| formula | symmetry | case | method | mean outward shift of the defect site's first shell of neighbours [Å] | largest shift of a host atom [Å] |
|---|---|---|---|---|---|
| 1T-SnSe2 | - | neutral antisite Sn on the Se sublattice, cell size N_atoms = 27 | r²SCAN+D3(BJ) | -0.144 | 0.212 |
| Cd3SeTe2 | P3m1 | neutral Te vacancy (site 1 of 4), 36-atom cell | PBEsol | -0.462 | 0.886 |